DFT results

1. TiCoAl (P6̄2m): PET-OMat-S (machine-learned potential) (remark: without LO-TO splitting) top optical phonon 371 cm⁻¹
2. Ti₃Pd₄In₂ (P3̄m1): PBEsol (remark: without LO-TO splitting) top optical phonon 231 cm⁻¹